Relaxed structures from a DFT study of Cr on Ga's site at the threading edge (a-type) dislocation in GaN (P63mc)

They can include metastable forms and reference structures, such as a clean host or a free molecule. Learned potentials proposed many of the starting structures, and made any amorphous part.

The defect in the dipole's cell (CrGa339N340, charge +1, net moment 2 μB), relaxed in r2SCAN:
680
Lattice="27.1075 0 -0.0001 1.6682 27.6389 -0.0003 0 0 10.3674" pbc="T T T"
Ga 19.452 0.18 0.002
Ga 22.806 0.199 0.004
Ga 16.065 0.331 0.001
Ga 26.227 0.371 0.004
Ga 2.527 0.55 0.001
Ga 12.667 0.534 0
Ga 5.922 0.704 0
Ga 9.281 0.702 -0.001
Ga 1.519 17.176 0
Ga 18.472 19.791 0.001
Ga 26.945 19.885 0.011
Ga 15.437 19.981 0
Ga 2.927 20.053 0
Ga 12.341 20.112 -0.001
Ga 28.233 22.708 0.008
Ga 4.373 22.845 0
Ga 22.786 25.04 0.019
Ga 19.329 25.192 0.007
Ga 26.303 25.292 0.016
Ga 15.921 25.41 0.002
Ga 2.586 25.455 0.003
Ga 5.941 25.593 0
Ga 9.258 25.638 -0.001
Ga 12.571 25.573 -0.001
Ga 25.115 22.624 0.119
N 24.077 19.443 1.66
N 18.04 8.445 1.944
N 21.166 8.38 1.945
N 24.302 8.41 1.944
N 27.414 8.536 1.942
N 14.952 8.595 1.943
N 3.339 8.763 1.934
N 11.937 8.81 1.932
N 6.164 9.167 1.886
N 9.122 9.199 1.881
N 19.649 11.193 1.937
N 22.713 11.162 1.936
N 16.621 11.349 1.938
N 25.766 11.261 1.936
N 1.656 11.49 1.935
N 13.63 11.558 1.935
N 4.59 11.797 1.919
N 10.697 11.835 1.918
N 7.64 11.936 1.913
N 21.188 13.926 1.926
N 24.221 13.969 1.927
N 18.193 14.096 1.935
N 27.195 14.221 1.933
N 15.213 14.318 1.937
N 3.058 14.484 1.932
N 12.235 14.538 1.931
N 6.102 14.641 1.928
N 9.187 14.657 1.928
N 22.701 16.622 1.905
N 19.748 16.813 1.926
N 25.645 16.928 1.93
N 16.791 17.076 1.939
N 1.512 17.197 1.939
N 13.79 17.27 1.938
N 4.556 17.359 1.938
N 7.645 17.424 1.937
N 10.737 17.393 1.937
N 21.334 19.491 1.91
N 18.451 19.815 1.94
N 26.988 19.898 1.941
N 15.425 19.996 1.943
N 2.944 20.063 1.942
N 12.338 20.119 1.944
N 6.066 20.158 1.943
N 9.209 20.176 1.944
N 20.62 22.417 1.942
N 24.963 22.465 1.949
N 19.455 0.15 1.972
N 22.802 0.162 1.971
N 16.066 0.302 1.966
N 26.218 0.328 1.965
N 2.521 0.512 1.964
N 12.669 0.504 1.965
N 5.919 0.68 1.968
N 9.28 0.68 1.969
N 17.826 2.922 1.962
N 21.136 2.875 1.961
N 24.457 2.92 1.962
N 0.73 3.066 1.961
N 14.47 3.071 1.962
N 4.147 3.262 1.966
N 11.065 3.276 1.966
N 7.609 3.462 1.98
N 19.524 5.627 1.954
N 22.776 5.618 1.954
N 16.262 5.716 1.956
N 26.052 5.69 1.956
N 2.274 5.851 1.959
N 12.953 5.884 1.959
N 5.691 6.125 1.97
N 9.541 6.161 1.97
N 17.334 22.635 1.951
N 28.218 22.68 1.957
N 4.372 22.831 1.954
N 14.091 22.793 1.953
N 7.618 22.901 1.953
N 10.854 22.888 1.953
N 22.781 24.993 1.991
N 19.319 25.173 1.975
N 26.276 25.23 1.974
N 2.579 25.419 1.962
N 15.917 25.386 1.963
N 5.937 25.569 1.961
N 9.256 25.619 1.961
N 12.57 25.553 1.962
Ga 22.733 18.387 2.545
Ga 19.473 2.012 2.592
Ga 22.8 2.021 2.592
Ga 16.115 2.148 2.592
Ga 26.178 2.167 2.592
Ga 12.724 2.347 2.593
Ga 2.477 2.351 2.594
Ga 5.907 2.538 2.597
Ga 9.307 2.54 2.596
Ga 21.146 4.721 2.589
Ga 17.872 4.769 2.589
Ga 24.429 4.765 2.589
Ga 0.647 4.901 2.59
Ga 14.565 4.91 2.589
Ga 4.039 5.096 2.595
Ga 11.184 5.115 2.593
Ga 7.603 5.325 2.632
Ga 19.582 7.468 2.59
Ga 22.743 7.457 2.59
Ga 25.901 7.527 2.59
Ga 16.443 7.556 2.59
Ga 1.915 7.672 2.591
Ga 13.35 7.708 2.59
Ga 4.937 7.887 2.591
Ga 10.347 7.918 2.588
Ga 21.172 10.211 2.589
Ga 24.268 10.241 2.589
Ga 18.089 10.28 2.59
Ga 15.055 10.437 2.588
Ga 27.335 10.37 2.589
Ga 3.23 10.6 2.585
Ga 12.063 10.649 2.583
Ga 6.148 10.959 2.583
Ga 9.147 10.983 2.582
Ga 19.646 13.012 2.588
Ga 22.715 12.978 2.587
Ga 25.776 13.082 2.587
Ga 16.635 13.185 2.587
Ga 1.656 13.325 2.585
Ga 13.653 13.399 2.584
Ga 4.622 13.606 2.586
Ga 10.681 13.643 2.586
Ga 7.649 13.732 2.585
Ga 21.175 15.72 2.587
Ga 24.252 15.767 2.586
Ga 18.188 15.919 2.588
Ga 27.217 16.047 2.585
Ga 15.225 16.159 2.587
Ga 3.083 16.307 2.589
Ga 12.229 16.362 2.587
Ga 6.118 16.456 2.588
Ga 9.184 16.473 2.587
Ga 19.78 18.612 2.59
Ga 25.624 18.75 2.567
Ga 16.865 18.915 2.591
Ga 1.47 19.028 2.592
Ga 13.842 19.102 2.589
Ga 4.533 19.185 2.589
Ga 7.643 19.25 2.588
Ga 10.758 19.22 2.588
Ga 18.838 21.621 2.594
Ga 26.617 21.709 2.574
Ga 15.652 21.82 2.587
Ga 2.784 21.888 2.585
Ga 12.443 21.949 2.587
Ga 6.015 21.987 2.587
Ga 9.232 22.007 2.587
Ga 20.978 24.241 2.602
Ga 24.591 24.227 2.588
Ga 17.548 24.46 2.592
Ga 28.036 24.507 2.586
Ga 14.198 24.627 2.589
Ga 4.296 24.664 2.589
Ga 7.608 24.738 2.589
Ga 10.895 24.725 2.589
Ga 22.798 26.891 2.595
Ga 19.389 27.025 2.593
Ga 26.216 27.065 2.59
Ga 15.987 27.224 2.592
Ga 2.526 27.253 2.592
Ga 5.92 27.412 2.591
Ga 12.607 27.398 2.591
Ga 9.267 27.466 2.592
Ga 7.652 8.452 2.712
Ga 21.754 21.141 2.729
N 21.148 4.734 4.547
N 17.876 4.782 4.548
N 24.428 4.783 4.547
N 0.642 4.925 4.548
N 14.573 4.927 4.548
N 19.585 7.468 4.537
N 22.742 7.46 4.537
N 25.895 7.529 4.535
N 16.453 7.55 4.535
N 1.897 7.666 4.529
N 13.372 7.694 4.529
N 4.905 7.864 4.519
N 10.385 7.89 4.517
N 7.656 8.158 4.505
N 21.172 10.206 4.531
N 24.272 10.235 4.53
N 18.085 10.268 4.531
N 15.05 10.417 4.529
N 27.343 10.358 4.529
N 3.239 10.584 4.525
N 12.057 10.628 4.523
N 6.165 10.916 4.501
N 9.135 10.943 4.498
N 19.639 13.001 4.524
N 22.72 12.972 4.524
N 25.791 13.071 4.524
N 16.623 13.164 4.527
N 1.669 13.312 4.527
N 13.639 13.377 4.527
N 4.638 13.584 4.518
N 10.668 13.621 4.518
N 7.65 13.711 4.513
N 21.173 15.712 4.512
N 24.267 15.759 4.513
N 18.181 15.9 4.524
N 27.215 16.048 4.527
N 15.217 16.138 4.53
N 3.089 16.292 4.528
N 12.22 16.344 4.528
N 6.121 16.443 4.526
N 9.18 16.46 4.525
N 22.735 18.378 4.455
N 19.788 18.596 4.51
N 25.565 18.787 4.501
N 16.877 18.897 4.534
N 1.45 19.017 4.536
N 13.845 19.089 4.536
N 4.527 19.178 4.535
N 7.641 19.244 4.535
N 10.757 19.212 4.535
N 26.643 21.706 4.538
N 2.78 21.89 4.546
N 6.011 21.993 4.544
N 9.234 22.012 4.544
N 12.452 21.952 4.546
N 19.473 2.03 4.557
N 22.803 2.043 4.556
N 16.116 2.171 4.555
N 26.179 2.2 4.553
N 2.478 2.384 4.556
N 12.725 2.374 4.558
N 5.909 2.56 4.566
N 9.307 2.561 4.566
N 4.035 5.124 4.557
N 11.19 5.139 4.557
N 7.607 5.335 4.591
N 22.074 21.153 4.565
N 18.929 21.615 4.562
N 15.681 21.819 4.551
N 20.998 24.237 4.578
N 24.591 24.306 4.554
N 17.563 24.471 4.56
N 28.036 24.535 4.556
N 14.205 24.642 4.554
N 4.294 24.683 4.552
N 10.898 24.739 4.552
N 7.608 24.753 4.551
N 22.799 26.91 4.569
N 19.393 27.043 4.562
N 26.218 27.109 4.556
N 15.99 27.249 4.557
N 2.527 27.287 4.555
N 5.922 27.438 4.557
N 12.607 27.42 4.558
N 9.268 27.487 4.557
Ga 19.451 0.182 5.186
Ga 22.805 0.2 5.187
Ga 16.063 0.334 5.186
Ga 26.228 0.373 5.187
Ga 12.666 0.536 5.184
Ga 2.527 0.55 5.185
Ga 5.922 0.704 5.184
Ga 9.281 0.702 5.183
Ga 17.824 2.946 5.181
Ga 21.136 2.898 5.182
Ga 24.461 2.95 5.181
Ga 0.733 3.102 5.181
Ga 14.469 3.099 5.18
Ga 4.15 3.298 5.181
Ga 11.064 3.309 5.18
Ga 7.61 3.473 5.182
Ga 19.525 5.637 5.178
Ga 22.776 5.629 5.178
Ga 16.266 5.725 5.175
Ga 26.05 5.705 5.176
Ga 2.27 5.866 5.172
Ga 12.959 5.894 5.17
Ga 5.694 6.151 5.168
Ga 9.538 6.19 5.166
Ga 18.04 8.435 5.179
Ga 21.166 8.375 5.179
Ga 24.302 8.404 5.179
Ga 27.413 8.525 5.179
Ga 14.956 8.577 5.178
Ga 3.334 8.743 5.178
Ga 11.947 8.786 5.176
Ga 6.2 9.111 5.157
Ga 9.095 9.142 5.154
Ga 22.715 11.148 5.18
Ga 19.642 11.177 5.181
Ga 25.777 11.244 5.18
Ga 16.61 11.326 5.179
Ga 1.669 11.469 5.177
Ga 13.62 11.532 5.176
Ga 4.614 11.767 5.172
Ga 10.679 11.806 5.171
Ga 7.643 11.91 5.17
Ga 21.183 13.906 5.181
Ga 24.233 13.948 5.18
Ga 18.176 14.069 5.179
Ga 27.212 14.2 5.18
Ga 15.196 14.291 5.178
Ga 3.081 14.461 5.179
Ga 12.218 14.513 5.177
Ga 6.113 14.623 5.177
Ga 9.182 14.64 5.176
Ga 22.706 16.61 5.163
Ga 19.733 16.784 5.183
Ga 25.648 16.916 5.18
Ga 16.777 17.049 5.181
Ga 1.528 17.178 5.185
Ga 13.778 17.249 5.181
Ga 4.566 17.345 5.182
Ga 7.647 17.414 5.18
Ga 10.731 17.379 5.181
Ga 21.33 19.459 5.173
Ga 18.457 19.792 5.189
Ga 26.978 19.892 5.192
Ga 15.429 19.982 5.185
Ga 2.942 20.056 5.189
Ga 12.339 20.112 5.183
Ga 6.067 20.156 5.183
Ga 9.209 20.174 5.182
Ga 20.717 22.398 5.218
Ga 17.366 22.637 5.188
Ga 28.239 22.712 5.192
Ga 4.375 22.847 5.184
Ga 14.1 22.802 5.184
Ga 7.62 22.913 5.182
Ga 10.858 22.897 5.182
Ga 22.784 25.042 5.201
Ga 19.321 25.201 5.193
Ga 26.305 25.298 5.199
Ga 15.918 25.412 5.186
Ga 2.588 25.457 5.187
Ga 5.942 25.594 5.183
Ga 9.258 25.639 5.183
Ga 12.569 25.574 5.183
Ga 23.994 19.501 5.286
Ga 25.141 22.645 5.31
N 26.221 0.334 7.149
N 2.522 0.514 7.148
N 12.671 0.501 7.149
N 17.826 2.921 7.146
N 21.135 2.875 7.145
N 24.458 2.922 7.145
N 0.731 3.069 7.145
N 14.472 3.068 7.146
N 4.148 3.263 7.149
N 11.066 3.275 7.15
N 19.524 5.627 7.138
N 22.776 5.618 7.138
N 16.262 5.715 7.14
N 26.053 5.691 7.139
N 2.275 5.853 7.143
N 12.953 5.883 7.143
N 18.039 8.445 7.128
N 21.166 8.38 7.128
N 24.302 8.411 7.128
N 27.414 8.538 7.126
N 14.951 8.594 7.126
N 3.338 8.765 7.118
N 11.937 8.809 7.115
N 6.163 9.168 7.07
N 9.122 9.198 7.065
N 19.649 11.192 7.121
N 22.713 11.163 7.12
N 16.62 11.347 7.122
N 25.766 11.264 7.119
N 1.653 11.496 7.119
N 13.63 11.557 7.118
N 4.589 11.798 7.103
N 10.697 11.835 7.101
N 7.64 11.936 7.097
N 21.187 13.924 7.111
N 24.22 13.973 7.11
N 18.19 14.091 7.118
N 27.187 14.237 7.12
N 15.212 14.318 7.121
N 3.057 14.487 7.116
N 12.235 14.538 7.115
N 6.1 14.642 7.112
N 9.186 14.658 7.112
N 22.7 16.621 7.08
N 19.739 16.802 7.112
N 25.621 16.977 7.118
N 16.788 17.075 7.123
N 1.507 17.201 7.122
N 13.789 17.27 7.122
N 4.552 17.359 7.122
N 7.643 17.424 7.121
N 10.736 17.393 7.121
N 21.299 19.45 7.085
N 23.948 19.715 7.148
N 18.442 19.811 7.125
N 26.965 19.902 7.125
N 15.423 19.996 7.127
N 2.933 20.061 7.131
N 12.337 20.119 7.128
N 6.062 20.157 7.129
N 9.207 20.176 7.128
N 24.982 22.51 7.132
N 17.375 22.619 7.146
N 28.221 22.684 7.141
N 4.372 22.831 7.138
N 14.103 22.79 7.14
N 7.618 22.901 7.137
N 10.858 22.887 7.138
N 2.581 25.421 7.146
N 15.926 25.379 7.148
N 5.938 25.569 7.145
N 9.257 25.619 7.145
N 12.573 25.551 7.146
N 19.456 0.149 7.155
N 22.804 0.166 7.155
N 16.072 0.295 7.151
N 5.92 0.68 7.152
N 9.281 0.679 7.153
N 7.609 3.461 7.163
N 5.691 6.126 7.154
N 9.542 6.16 7.153
N 20.741 22.358 7.179
N 22.793 25.001 7.172
N 19.338 25.153 7.161
N 26.286 25.247 7.157
Ga 22.717 18.375 7.743
Ga 19.472 2.011 7.775
Ga 22.8 2.024 7.776
Ga 16.117 2.144 7.775
Ga 26.18 2.171 7.776
Ga 12.726 2.345 7.777
Ga 2.478 2.352 7.778
Ga 5.908 2.538 7.781
Ga 9.308 2.539 7.78
Ga 21.146 4.722 7.773
Ga 17.872 4.769 7.773
Ga 24.429 4.766 7.773
Ga 0.648 4.902 7.774
Ga 14.566 4.909 7.772
Ga 4.04 5.097 7.779
Ga 11.184 5.114 7.777
Ga 7.604 5.325 7.816
Ga 19.582 7.468 7.774
Ga 22.743 7.458 7.773
Ga 25.901 7.528 7.774
Ga 16.442 7.555 7.773
Ga 1.914 7.673 7.775
Ga 13.35 7.707 7.773
Ga 4.937 7.889 7.774
Ga 10.346 7.918 7.772
Ga 21.172 10.211 7.773
Ga 24.268 10.242 7.773
Ga 18.089 10.279 7.773
Ga 15.054 10.436 7.772
Ga 27.335 10.373 7.773
Ga 3.228 10.603 7.769
Ga 12.063 10.648 7.767
Ga 6.147 10.959 7.767
Ga 9.147 10.983 7.765
Ga 19.645 13.011 7.772
Ga 22.716 12.979 7.77
Ga 25.775 13.086 7.771
Ga 16.633 13.182 7.771
Ga 1.649 13.335 7.768
Ga 13.652 13.399 7.768
Ga 4.62 13.607 7.77
Ga 10.68 13.643 7.769
Ga 7.648 13.732 7.769
Ga 21.174 15.721 7.767
Ga 24.252 15.774 7.764
Ga 18.183 15.914 7.771
Ga 27.195 16.074 7.768
Ga 15.223 16.158 7.77
Ga 3.076 16.309 7.772
Ga 12.228 16.362 7.771
Ga 6.115 16.457 7.772
Ga 9.183 16.473 7.771
Ga 19.771 18.607 7.77
Ga 25.532 18.828 7.766
Ga 16.863 18.915 7.775
Ga 1.445 19.03 7.773
Ga 13.841 19.103 7.773
Ga 4.526 19.185 7.773
Ga 7.641 19.25 7.772
Ga 10.757 19.22 7.772
Ga 22.088 21.053 7.804
Ga 18.919 21.598 7.775
Ga 26.613 21.718 7.755
Ga 15.674 21.816 7.769
Ga 2.783 21.889 7.769
Ga 12.449 21.949 7.77
Ga 6.015 21.987 7.771
Ga 9.233 22.007 7.771
Ga 21.011 24.211 7.787
Ga 24.603 24.254 7.775
Ga 17.562 24.448 7.776
Ga 28.038 24.511 7.769
Ga 14.203 24.624 7.773
Ga 4.296 24.664 7.773
Ga 7.608 24.737 7.773
Ga 10.897 24.724 7.773
Ga 22.799 26.894 7.778
Ga 19.397 27.012 7.777
Ga 26.22 27.076 7.776
Ga 15.991 27.219 7.776
Ga 2.527 27.255 7.776
Ga 5.921 27.412 7.775
Ga 12.609 27.397 7.775
Ga 9.268 27.466 7.775
Ga 7.651 8.452 7.896
N 19.473 2.029 9.741
N 22.803 2.043 9.74
N 16.117 2.168 9.738
N 26.179 2.199 9.737
N 2.478 2.384 9.74
N 12.726 2.373 9.741
N 5.909 2.56 9.75
N 9.307 2.56 9.75
N 21.147 4.734 9.731
N 17.876 4.782 9.731
N 24.428 4.783 9.731
N 0.642 4.925 9.732
N 14.573 4.926 9.732
N 4.035 5.124 9.741
N 11.19 5.138 9.741
N 19.585 7.468 9.721
N 22.742 7.46 9.721
N 25.895 7.529 9.718
N 16.453 7.55 9.718
N 1.897 7.665 9.713
N 13.373 7.694 9.712
N 4.905 7.864 9.703
N 10.385 7.89 9.7
N 7.656 8.158 9.689
N 21.172 10.206 9.714
N 24.272 10.235 9.714
N 18.086 10.269 9.715
N 15.051 10.417 9.713
N 27.343 10.357 9.712
N 3.239 10.584 9.708
N 12.057 10.628 9.707
N 6.164 10.916 9.685
N 9.135 10.943 9.682
N 19.642 13.004 9.709
N 22.72 12.97 9.707
N 25.792 13.068 9.707
N 16.625 13.165 9.712
N 1.667 13.314 9.71
N 13.64 13.378 9.711
N 4.636 13.585 9.702
N 10.668 13.621 9.701
N 7.65 13.712 9.697
N 21.188 15.722 9.695
N 24.267 15.748 9.692
N 18.187 15.902 9.709
N 15.22 16.139 9.714
N 27.205 16.051 9.709
N 3.084 16.294 9.712
N 12.221 16.345 9.712
N 6.119 16.444 9.709
N 9.18 16.46 9.709
N 22.786 18.38 9.678
N 19.815 18.598 9.701
N 25.497 18.781 9.716
N 16.889 18.896 9.72
N 1.421 19.016 9.72
N 13.85 19.09 9.72
N 4.517 19.177 9.719
N 7.638 19.244 9.718
N 10.758 19.212 9.719
N 22.218 21.111 9.742
N 18.964 21.603 9.74
N 26.636 21.703 9.722
N 15.692 21.817 9.732
N 2.775 21.889 9.73
N 6.01 21.992 9.728
N 9.234 22.012 9.728
N 12.456 21.951 9.729
N 24.592 24.304 9.746
N 17.571 24.467 9.743
N 28.034 24.532 9.74
N 14.208 24.641 9.738
N 4.293 24.682 9.736
N 10.899 24.738 9.735
N 7.608 24.753 9.735
N 19.398 27.035 9.745
N 26.217 27.106 9.742
N 15.992 27.246 9.741
N 2.526 27.286 9.739
N 5.921 27.437 9.741
N 12.608 27.419 9.741
N 9.268 27.486 9.741
N 7.607 5.335 9.774
N 21.016 24.222 9.761
N 22.8 26.908 9.754
Ga 9.538 6.19 10.349
Ga 6.199 9.111 10.341
Ga 9.095 9.142 10.337
Cr 23.957 19.705 10.34
Ga 20.763 22.365 10.344
Ga 17.824 2.946 10.364
Ga 21.136 2.897 10.365
Ga 24.461 2.95 10.365
Ga 0.732 3.101 10.365
Ga 14.47 3.098 10.363
Ga 4.15 3.298 10.364
Ga 11.065 3.309 10.363
Ga 7.61 3.473 10.366
Ga 19.525 5.637 10.362
Ga 22.776 5.629 10.362
Ga 16.266 5.725 10.359
Ga 26.05 5.704 10.36
Ga 2.27 5.866 10.356
Ga 12.959 5.894 10.353
Ga 5.694 6.151 10.351
Ga 18.04 8.436 10.363
Ga 21.165 8.375 10.363
Ga 24.302 8.404 10.363
Ga 27.413 8.524 10.363
Ga 14.956 8.578 10.362
Ga 3.334 8.743 10.361
Ga 11.947 8.786 10.359
Ga 22.715 11.147 10.364
Ga 19.643 11.178 10.364
Ga 25.778 11.242 10.364
Ga 16.611 11.327 10.363
Ga 1.668 11.469 10.36
Ga 13.62 11.532 10.36
Ga 4.614 11.768 10.356
Ga 10.679 11.806 10.355
Ga 7.643 11.91 10.353
Ga 21.187 13.91 10.363
Ga 24.234 13.944 10.363
Ga 18.178 14.07 10.364
Ga 27.21 14.203 10.359
Ga 15.197 14.291 10.362
Ga 3.08 14.461 10.362
Ga 12.219 14.514 10.361
Ga 6.112 14.624 10.36
Ga 9.182 14.64 10.36
Ga 22.724 16.608 10.363
Ga 19.742 16.782 10.365
Ga 25.631 16.921 10.358
Ga 16.781 17.048 10.365
Ga 13.78 17.249 10.365
Ga 4.563 17.345 10.365
Ga 7.646 17.414 10.364
Ga 10.731 17.379 10.364
Ga 21.355 19.461 10.352
Ga 6.062 20.155 10.366
Ga 9.208 20.174 10.365
Ga 17.383 22.631 10.358
Ga 14.105 22.8 10.364
Ga 7.62 22.912 10.366
Ga 10.859 22.896 10.365
